Simulation summary

r2SCAN+rVV10 gives ZnGeAs₂(110) with an AlP(110) overlayer a work of separation of 1.91 J/m², a shortest cross-interface distance d_min of 2.34 Å and an interface dipole of -0.06 eV.